DFT results

## α-cristobalite SiO2(101) with 4.9 single silanols per nm², band of the antisymmetric C-H stretch of CH3 bonded to C (the higher in wavenumber of 2 such; 2 modes per cell) at the reacting site after the step O-H* + Hf(MeCp)2Me(OMe) → O-Hf(MeCp)2(OMe)* + CH4, 1.6 nm² cell
DFT (PBEsol) results
remark: the product may have lower forms
average length of the bonds undergoing the stretching vibration: 1.101 Å

## otherwise H-terminated Si(110), band of the Si-H stretch of SiH bonded to Ge and two Si (one mode per cell) at the reacting site before the step SiH2Cl* → SiH* + HCl(g) (at two bonded surface atoms (Ge-SiH2Cl and Ge-H)), 1.3 nm² cell
r²SCAN+rVV10 results
average length of the bonds undergoing the stretching vibration: 1.491 Å
axial component of the bond's Cartesian interatomic force constant: 16.1 eV/Å²

## NH₂/NH-terminated β-Si₃N₄(0001) (6.0 NH₂ nm⁻², 6.0 NH nm⁻²), band of the symmetric N-H stretch of weakly hydrogen-bonded NH2 bonded to Si (3 modes per cell) at the reacting site before the step N-H* + Hf(OMe)4 → N-Hf(OMe)3* + MeOH, 1.5 nm² cell
r²SCAN+rVV10 results
average length of the bonds undergoing the stretching vibration: 1.011 Å
axial component of the bond's Cartesian interatomic force constant: 41.8 eV/Å²
H···N hydrogen bond distance: 2.24 Å

## hydroxylated monoclinic HfO2(-111), with 2.3 terminal OH and 2.3 bridging OH per nm², band of the antisymmetric Hf-O stretch of O bonded to three Hf (mixed with the skeletal bend at Hf bonded to seven O; one mode per cell) at the reacting site after the step O-H* + HfI4 → O-HfI3* + HI, 1.3 nm² cell
rev-vdW-DF2 results
remark: the product may have lower forms
average length of the bonds undergoing the stretching vibration: 2.000 Å

## adsorbate-free Ru(0001), band of the C-H stretch of CH bonded to two C and Ru (the lower in wavenumber of 2 such; 2 modes per cell) at the reacting site after the step aniline → NHPh* + H* (aniline dissociates at a bond to H), 1.0 nm² cell
DFT (PBEsol) results
remark: the product may have lower forms
average length of the bonds undergoing the stretching vibration: 1.106 Å